Calculated properties

According to MS2, an isolated sheet of NbHfTe4 has a work function of 4.68 eV.
At the LDA level, B5P3As2 (R3m) shows a hole mass (harmonic mean over directions) of 0.278 m_e.
At the CHGNet 0.3.0 (machine-learned potential) level, NiAs-type NbS (No. 194) (biaxial ε∥ = +1%, (0001) plane) (remark: without LO-TO splitting) shows a highest zone-center phonon of 231 cm-1.
According to LDA, B2NP (No. 156) has an elastic constant C33 of 682.4 GPa, an elastic constant C44 of 171.7 GPa, a Poisson's ratio (Hill average) of 0.158, a Vickers hardness (empirical estimate) of 30.40 GPa, a longitudinal speed of sound in a polycrystal of 12.41 km/s and a transverse speed of sound in a polycrystal of 7.905 km/s.